Calculated properties

Within HSE06 on r2SCAN geometries, a Zn atom (bonded to 5 O; to 4 O without the defect; 2.74 Å from the defect) at interstitial H (charge -1; as a hydroxyl; nearest metals Zn at 2.5 Å, Zn at 2.5 Å, Zn at 2.7 Å, Zn at 3.2 Å and Zn at 3.6 Å) in amorphous InGaZnO4 of low density (5.53 g/cm³) (remark: such values missed their lab check; a learned potential made the glass; it may ionize in a larger cell; metals trap two of the electrons, and in HSE06 such forms are almost never as stable as charge +1; includes a lasting rearrangement of the glass) is found to have a ⁶⁷Zn NQCC (C_Q) of -15.8 MHz.
Within ωB97M-V//ωB97X-D3(BJ), the gas-phase reaction MoO2Br2 + C6H5OH → MoO(OC6H5)(OH)Br2 (second reactant: a molecular model of a phenolic hydroxyl; surface modeled: an oxidised carbon mask, or a resist) (remark: not checked against measurements) is found to have an enthalpy change from reactants to products at 298 K of -17.9 kJ mol⁻¹, a ΔGr at 1 bar and 100 °C of 47.8 kJ mol⁻¹, a ΔGr at 1 bar and 200 °C of 66.5 kJ mol⁻¹, a ΔGr at 1 bar and 300 °C of 85.0 kJ mol⁻¹ and a ΔGr at 1 bar and 400 °C of 103.5 kJ mol⁻¹.